Calculated properties

## pristine (010) facet of Pnma NiSi (smallest lattice constant b), surface Ni atom (bonded to 4 Si, and to As of the adsorbate; 0.2 Å above the adsorbate-free surface's top heavy atom) beside intact adsorbed AsH3, coverage 0.89 × 10¹⁴ cm⁻²
r²SCAN ΔSCF on r²SCAN+rVV10 geometries results
remark: its lab check passed, but had no case like this; the thin slab distorts; the surface is metastable, as it has a lower form; its calibration, in a metal, may not carry over; at best metastable, as a reacted form is lower
BE(Ni 2p3/2) relative to the Fermi edge with single-line experimental calibration: 853.19 eV

## clean (110)-oriented NiAl surface, surface Ni atom (bonded to 6 Al and 4 Ni, and to W of the adsorbate; 0.2 Å below the adsorbate-free surface's top heavy atom) beside reacted WCl6 (split into Cl4W (on Al and Ni) and 2 × Cl (on Al and Ni)), coverage 1.08 × 10¹⁴ cm⁻²
r²SCAN ΔSCF on r²SCAN+rVV10 geometries results
remark: its lab check passed, but had no case like this; other products may be lower
BE(Ni 2p3/2) relative to the Fermi edge with single-line experimental calibration: 853.57 eV
E<sub>B</sub>(Ni 2p3/2) − E<sub>B</sub>(substrate Ni 2p3/2): 0.70 eV
initial-state part of BE(Ni 2p3/2) − BE(substrate Ni 2p3/2): 0.91 eV
screening component of the substrate-referenced nickel 2p3/2 binding-energy shift: -0.21 eV